* TlP4F (P2_1/m, monoclinic): HSE06 computed smallest direct gap 0.99 eV
* Ra3As2S8 (R-3c, rhombohedral): r2SCAN+rVV10 net spin moment 0.00 Bohr magnetons per atom
* AuCdCsS2 (Cccm, orthorhombic): r2SCAN+rVV10 modulus of elasticity in shear 11 GPa, Young modulus 30 GPa
* Cs3SbO3 (P6_3, hexagonal): r2SCAN+rVV10 formation energy from the elements -1.61 eV atom⁻¹